Simulation summary

interstitial H near the interface of Si3N4 with GaN of either polarity, interface 1: amorphous Si3N4 on the (0001) Ga-terminated face of GaN, site 2.7 Å into the Si3N4, bonded to 1 N at q = +2, to 1 Si at q = -1 | HISS (remark: one site in one model; a metastable level in HSE06; the H stays a proton, with its electrons on the stack's own atoms; its depth differs with its charge; the same calculation in HSE06 missed its lab check) | 0/-1 trap level above the GaN valence band edge: 3.05 eV
vacant O site near the boundary between HfO2 and GaN(0001), interface 1 between GaN (Ga face, (0001)) and amorphous HfO2, 0.8 Å into the HfO2, mixed site with 1 Ga and 2 Hf neighbours | TASK (remark: one site in one model; a metastable level in HSE06; includes a wider rearrangement of the stack; not converged with the cell's size; the same calculation in HSE06 missed its lab check) | +1/0 trap level above the GaN valence band edge: 1.59 eV
gallium vacancy near the heterointerface of pseudomorphic Al0.25Ga0.75N grown on GaN(0001), 1.6 Å into GaN from interface 2, N-face GaN (000-1) / Al0.25Ga0.75N, 4-fold N coordination | TASK (remark: one site in one model; a metastable level in HSE06; a broken-symmetry spin state; the same calculation in HSE06 missed its lab check) | +1/0 trap level above the GaN valence band edge: 0.04 eV
vacant O site near the boundary between Al2SiO5 and GaN(0001), a-Al2SiO5/GaN(000-1) N-face, interface 2, 4.8 Å into the a-Al2SiO5, site bonded to 3 Al | HISS (remark: one site in one model; a metastable level in HSE06; not converged with the cell's size; the same calculation in HSE06 missed its lab check) | +1/0 trap level above the GaN valence band edge: 3.49 eV
F_N defect near the Al2O3-on-GaN(0001) interface, depth 6.2 Å in the GaN, Ga-polar (0001) face against Al2O3, interface 1 | DFT (r2SCAN) (remark: one site in one model; the same calculation in HSE06 missed its lab check) | +2/0 trap level above the GaN valence band edge: 2.04 eV
N vacancy near the SiO2/polar-GaN interfaces, 5.9-Å depth in GaN relative to interface 2, (000-1) (N-polar) GaN face adjoining SiO2, bonded to 4 Ga atoms | hybrid DFT (HSE06) (remark: one site in one model; this method missed its lab check) | +1/0 trap level above the GaN valence band edge: 2.96 eV | E_CBM(GaN) − ε(+1/0): 0.25 eV | thermodynamic charge-state transition energy (+1/0) measured from the valence band top of amorphous SiO2: 4.03 eV | CTL (+1/0) depth below the a-SiO2 CBM: 3.44 eV | 0/-1 trap level above the GaN valence band edge: 3.02 eV | E_CBM(GaN) − ε(0/-1): 0.19 eV
V_Al near the interface of coherently strained Al0.5Ga0.5N on GaN(0001), Ga-polar (0001) GaN/Al0.5Ga0.5N interface 1, 1.6 Å into the Al0.5Ga0.5N, site with 4 N bonds | hybrid DFT (HSE06) (remark: one site in one model; a metastable level; the defect moves or rebonds away from this site; a broken-symmetry spin state; this method missed its lab check) | +2/+1 trap level above the GaN valence band edge: 0.89 eV | E_CBM(GaN) − ε(+2/+1): 2.32 eV | +2/+1 trap level above the Al0.5Ga0.5N valence band edge: 1.21 eV | E_CBM(Al0.5Ga0.5N) − ε(+2/+1): 2.94 eV